{"compound": "WMo₂MnB₄", "space_group": "Amm2", "method": "r2SCAN", "permittivity at 633 nm (ε1)": -0.12, "permittivity at 633 nm (ε2)": 27}
{"compound": "YbAl2S4", "space_group": "Cccm", "method": "r2SCAN", "calculated least direct gap [eV]": 1.07, "calculated band gap with spin-orbit coupling [eV]": 0.57}
{"compound": "ScCoSi3", "space_group": "Cmmm", "method": "r2SCAN", "remark": "metallic, and in good metals electrons carry most of the heat", "bulk over shear modulus": 1.74, "longitudinal sound speed [km/s]": 7.68, "transverse sound speed [km/s]": 4.38, "mean sound speed [km/s]": 4.86, "Debye temperature [K]": 586, "minimum lattice thermal conductivity [W/(m K)]": 1.5}
{"compound": "Cd₃O₂", "space_group": "Cc", "method": "r2SCAN", "volume [Å³ per atom]": 16.6}
{"compound": "CaMgPt₂Ga₂", "space_group": "P3̄m1", "method": "r2SCAN", "remark": "metallic, and in good metals electrons carry most of the heat", "bulk over shear modulus": 2.34, "longitudinal sound speed [km/s]": 3.93, "transverse sound speed [km/s]": 2.05, "mean sound speed [km/s]": 2.29, "Debye temperature [K]": 256, "minimum lattice thermal conductivity [W/(m K)]": 0.63}
{"compound": "I₄Cl", "space_group": "P1", "method": "r2SCAN+rVV10", "energy above hull [meV/atom]": 40, "cohesive energy [eV/atom]": 1.49, "density [g/cm³]": 4.44, "formation energy with spin-orbit coupling [eV/atom]": -0.072}
{"compound": "Sc₈Ge₃Te₄Se", "space_group": "R3̄m", "method": "r2SCAN", "shear modulus [GPa]": 48.3, "Young's modulus [GPa]": 119, "Poisson ratio": 0.23, "density [g/cm³]": 5.21, "hydrostatic bulk modulus [GPa]": 73.5, "universal anisotropy index": 0.40}
{"compound": "Ir₂ZrIn", "space_group": "I4/mmm", "method": "r2SCAN", "electrons per atom (filled shells, Ir 5d)": 8.0, "band centre from the Fermi level (filled shells, Ir 5d) [eV]": -2.87, "electrons per atom (filled shells, Zr 4d)": 2.9, "band centre from the Fermi level (filled shells, Zr 4d) [eV]": -3.26, "electrons per atom (filled shells, In 5s)": 1.1, "band centre from the Fermi level (filled shells, In 5s) [eV]": -6.98}